DFT results

| crystal | case | method | remark | result |
|---|---|---|---|---|
| the aqueous equilibrium [Pt(OH)6]²⁻ + Cl⁻ + H⁺ ⇌ [PtCl(OH)5]²⁻ + H2O | - | PBE0-D3(BJ)/SMD//B3LYP-D4 with no outer waters and a literature proton hydration energy | not checked against measurements, and ωB97M-V/SMD's mean absolute error on binding constants is 8.1 log units | log K at 25 °C 17.7 |
| interstitial molecular N₂ in amorphous In-Ga-Zn-O with In:Ga:Zn of 3:1:2 | EF = EC, N₂ gas reference, site bordering a void, molecular N₂ for q = 0, one N without metal bonds, the other with N–In bond length 2.47 Å | HISS | a learned potential made the glass; not checked against measurements; without dispersion; one site in one model | E_form, charge state 0 2.34 eV |